{"compound": "hafnium molybdenum germanide (HfMoGe)", "space_group": "Pnma", "system": "+1% uniaxial strain along [010]", "method": "HISS", "D(E) averaged from about 0.4 eV below to about 0.4 eV above EF [states/eV per atom]": 0.285, "energy difference ΔE with respect to the unstrained lattice [meV per atom]": 0.652, "uniaxial normal stress (compression negative) [GPa]": 1.413}
{"compound": "Pt2SSe3", "space_group": "P-3m1", "method": "rVV10", "D(E) averaged from about 0.4 eV below to about 0.4 eV above EF [states/eV per atom]": 0.255}
{"compound": "Mg2NbO3", "space_group": "C2/m", "method": "LAK", "D(E) averaged from about 0.4 eV below to about 0.4 eV above EF [states/eV per atom]": 0.329}
{"compound": "AlB2-type ZrB2", "method": "PBEsol+SOC", "D(E) averaged from about 0.4 eV below to about 0.4 eV above EF [states/eV per atom]": 0.105}
{"compound": "SbTeSe4", "space_group": "P2/m", "method": "DFT-LDA", "D(E) averaged from about 0.4 eV below to about 0.4 eV above EF [states/eV per atom]": 0.370, "ω_max(Γ) of the simulation cell [1/cm]": 188.0}
{"compound": "barium gold aluminum germanide (BaAu2AlGe)", "space_group": "F222", "method": "rev-vdW-DF2", "D(E) averaged from about 0.4 eV below to about 0.4 eV above EF [states/eV per atom]": 0.462}
{"compound": "SrCu2Si2", "space_group": "Fmmm", "method": "DFT (PBEsol)", "D(E) averaged from about 0.4 eV below to about 0.4 eV above EF [states/eV per atom]": 0.341, "arithmetic mean of the Voigt and Reuss shear moduli [GPa]": 60.99, "isotropic Young's modulus in the Voigt–Reuss–Hill (VRH) scheme [GPa]": 150.6, "ν_VRH": 0.234, "longitudinal sound velocity vl (polycrystalline) [km s⁻¹]": 5.744, "polycrystalline transverse sound velocity [km s⁻¹]": 3.383}
{"compound": "zirconium hafnium niobium selenide (Zr2HfNbSe8)", "space_group": "C2/m", "system": "+2% biaxial strain in the (100) plane, other dimensions held", "method": "optPBE-vdW", "D(E) averaged from about 0.4 eV below to about 0.4 eV above EF [states/eV per atom]": 0.388, "energy difference ΔE with respect to the unstrained lattice [meV per atom]": 5.394, "mean in-plane normal stress in the tension-positive convention [GPa]": 1.688}
{"compound": "V4NiZn", "space_group": "P4/mmm", "method": "DFT-LDA", "D(E) averaged from about 0.4 eV below to about 0.4 eV above EF [states/eV per atom]": 0.955}
{"compound": "Mo2RuAl9 intermetallic", "space_group": "P312", "method": "HSE06 hybrid DFT", "D(E) averaged from about 0.4 eV below to about 0.4 eV above EF [states/eV per atom]": 0.275}
{"compound": "Hf3Ta2NbC6", "space_group": "P-3m1", "method": "r2SCAN meta-GGA", "D(E) averaged from about 0.4 eV below to about 0.4 eV above EF [states/eV per atom]": 0.263}
{"compound": "Hf2GeC", "space_group": "P4/mmm", "method": "DFT (PBEsol)", "D(E) averaged from about 0.4 eV below to about 0.4 eV above EF [states/eV per atom]": 0.190, "arithmetic mean of the Voigt and Reuss shear moduli [GPa]": 103.0, "isotropic Young's modulus in the Voigt–Reuss–Hill (VRH) scheme [GPa]": 256.8, "ω_max(Γ) of the simulation cell [1/cm]": 346.1, "ν_VRH": 0.247, "longitudinal sound velocity vl (polycrystalline) [km s⁻¹]": 5.141}
{"compound": "gold calcium bismuth antimonide (Au2Ca2BiSb)", "space_group": "P-4m2", "method": "r²SCAN-L", "D(E) averaged from about 0.4 eV below to about 0.4 eV above EF [states/eV per atom]": 0.107, "energy relative to the composition-weighted average of AuCaBi and AuCaSb in their F-43m forms [meV per atom]": 3.066}
{"compound": "Ni2Cu3Al2", "space_group": "C2/m", "method": "AM05", "D(E) averaged from about 0.4 eV below to about 0.4 eV above EF [states/eV per atom]": 0.411}
{"compound": "lanthanum manganese zinc nitride (La2MnZnN)", "space_group": "P4/mmm", "method": "v2-sregTM", "D(E) averaged from about 0.4 eV below to about 0.4 eV above EF [states/eV per atom]": 0.656, "maximum spin magnetic moment on a single atom [Bohr magnetons]": 3.073}
{"compound": "scandium iron selenide (Sc5FeSe6)", "space_group": "P-31m", "system": "on the lattice of Sc5FeTe6", "method": "r2SCAN meta-GGA", "remark": "doubtful: the cells may be in different spin or electronic states, so their differences needn't come from the stated change", "D(E) averaged from about 0.4 eV below to about 0.4 eV above EF [states/eV per atom]": 0.744}
{"compound": "copper lead arsenide (CuPb2As3)", "space_group": "Cc", "method": "r²SCAN+rVV10", "D(E) averaged from about 0.4 eV below to about 0.4 eV above EF [states/eV per atom]": 0.226}
{"compound": "palladium platinum selenide (Pd2PtSe6)", "space_group": "R-3", "method": "rev-vdW-DF2", "D(E) averaged from about 0.4 eV below to about 0.4 eV above EF [states/eV per atom]": 0.374}
{"compound": "PbTe2", "space_group": "I4/mcm", "method": "optB86b-vdW", "D(E) averaged from about 0.4 eV below to about 0.4 eV above EF [states/eV per atom]": 0.180}
{"compound": "beta-YAl3", "space_group": "R-3m", "method": "r2SCAN meta-GGA", "D(E) averaged from about 0.4 eV below to about 0.4 eV above EF [states/eV per atom]": 0.319, "energy per atom referenced to the P63/mmc structure [meV per atom]": 8.88}
{"compound": "MoPd3 intermetallic", "space_group": "P63/mmc", "method": "DFT (PBEsol)", "D(E) averaged from about 0.4 eV below to about 0.4 eV above EF [states/eV per atom]": 0.970, "arithmetic mean of the Voigt and Reuss shear moduli [GPa]": 93.85, "isotropic Young's modulus in the Voigt–Reuss–Hill (VRH) scheme [GPa]": 248.9, "elastic constant C11 [GPa]": 386.7, "elastic constant C12 [GPa]": 186.6, "elastic constant C13 [GPa]": 146.5}
{"compound": "LaPtIn3 intermetallic", "space_group": "Fmm2", "method": "DFT (PBEsol)", "D(E) averaged from about 0.4 eV below to about 0.4 eV above EF [states/eV per atom]": 0.485}
{"compound": "Ni4SiGe", "space_group": "Imma", "method": "r2SCAN meta-GGA", "D(E) averaged from about 0.4 eV below to about 0.4 eV above EF [states/eV per atom]": 0.293}
{"compound": "HfZr2Ti6CN2", "space_group": "Cm", "method": "DFT-LDA", "D(E) averaged from about 0.4 eV below to about 0.4 eV above EF [states/eV per atom]": 0.692}
{"compound": "tantalum niobium hafnium carbide (Ta2Nb3HfC6)", "space_group": "P3m1", "method": "DFT (PBEsol)", "D(E) averaged from about 0.4 eV below to about 0.4 eV above EF [states/eV per atom]": 0.320, "arithmetic mean of the Voigt and Reuss shear moduli [GPa]": 221.2, "isotropic Young's modulus in the Voigt–Reuss–Hill (VRH) scheme [GPa]": 538.0, "elastic constant C11 [GPa]": 596.6, "elastic constant C12 [GPa]": 158.4, "elastic constant C13 [GPa]": 193.5}
{"compound": "La2ZnHgHf2As6", "space_group": "Pm", "method": "TM", "D(E) averaged from about 0.4 eV below to about 0.4 eV above EF [states/eV per atom]": 0.154}
{"compound": "hafnium boride (HfB)", "space_group": "P21/m", "method": "DFT (PBEsol)", "D(E) averaged from about 0.4 eV below to about 0.4 eV above EF [states/eV per atom]": 0.538}
{"compound": "Fe4SbAs", "space_group": "Imma", "method": "DFT-LDA", "D(E) averaged from about 0.4 eV below to about 0.4 eV above EF [states/eV per atom]": 1.034, "spin polarisation near the Fermi level [%]": -25.27, "maximum spin magnetic moment on a single atom [Bohr magnetons]": 2.549}
{"compound": "TiAl5 intermetallic", "space_group": "P6322", "method": "PBEsol+SOC", "D(E) averaged from about 0.4 eV below to about 0.4 eV above EF [states/eV per atom]": 0.691, "maximum spin magnetic moment on a single atom [Bohr magnetons]": 0.535, "largest single-atom μ_orb (magnitude) [Bohr magnetons]": 0.008}
{"compound": "Zr4PtAu intermetallic", "space_group": "P4/mmm", "method": "DFT (PBEsol)", "D(E) averaged from about 0.4 eV below to about 0.4 eV above EF [states/eV per atom]": 0.666, "ω_max(Γ) of the simulation cell [1/cm]": 231.9}
{"compound": "Y2ScPt6Pd3", "space_group": "C2/m", "system": "-0.75% biaxial strain in the (010) plane", "method": "r2SCAN meta-GGA", "D(E) averaged from about 0.4 eV below to about 0.4 eV above EF [states/eV per atom]": 0.645, "energy difference ΔE with respect to the unstrained lattice [meV per atom]": 1.786, "mean in-plane normal stress in the tension-positive convention [GPa]": -2.342}
{"compound": "cadmium boride (CdB2)", "space_group": "P6/mmm", "method": "DFT (PBEsol)", "D(E) averaged from about 0.4 eV below to about 0.4 eV above EF [states/eV per atom]": 0.229}